Simulation summary

ferroelectric orthorhombic HfO$_{2}$, Ta substituting for Hf, charge -1, spin 1, about C1 symmetry, nucleus: Hf with 7 O at 2.05 to 2.26 Å, 3.51 Å from the atom with the most spin by PBEsol on HSE06 geometries (remark: the electron may be partly the host's own) -> atomic spin population (Voronoi partitioning) 0.013 electrons